compound & system & functional & remark & result \\
\hline
bare Cu(110) surface & etch step SF6(g) → 2 F (each on 2 Cu) + SF4 (on 1 Cu), where the SF4 is held only through its F, with no bond from its S to the surface (SF6 breaking its S-F bond), surface unit cell of 1.08 nm² & RPBE//r²SCAN+rVV10 & not checked against measurements & adsorption energy before reaction (negative if bound) 0.20 eV; reaction energy (from the separated reactants to the product) -2.20 eV \\
H/Si(111) at a coverage of one H on each first-layer Si & reaction Si-H* + AlCl3 → Si-AlCl2* + HCl (ligand exchange on a hydrogen-ended surface), 1.15 nm² surface cell & HSE06-D3(BJ)//r²SCAN+rVV10 with a CCSD(T) cluster correction & not checked against measurements & adsorption energy before reaction (negative if bound) -0.70 eV; reaction energy (from the separated reactants to the separated products) 0.87 eV; reaction energy (from the separated reactants to the adsorbed products, before desorption) 0.43 eV; desorption energy of the gaseous product 0.44 eV \\
SiO2(101) surface (α-cristobalite) bearing 4.9 OH/nm² as single silanols & reaction OH* + MeSO3H → O3SMe* + H2O (surface group's replacement), surface cell area 1.63 nm² & rev-vdW-DF2//r²SCAN+rVV10 & not checked against measurements & adsorption energy before reaction (negative if bound) -0.93 eV; reaction energy (from the separated reactants to the separated products) -0.23 eV; reaction energy (from the separated reactants to the separated products, at the best site found) -0.28 eV; reaction energy (from the separated reactants to the adsorbed products, before desorption) -0.72 eV; desorption energy of the gaseous product 0.49 eV \\
clean Si0.75Ge0.25(001)-(2×1) strained to Si (−1.0%) & reaction Si2H6(g) → Si2H5* + H* (dissociative adsorption) at the two atoms of one dimer (bare Si and bare Si), surface cell area 2.36 nm² & r²SCAN+rVV10 & not checked against measurements; one random arrangement of the alloy & adsorption energy before reaction (negative if bound) -0.60 eV; reaction energy (from the separated reactants to the product) -2.47 eV \\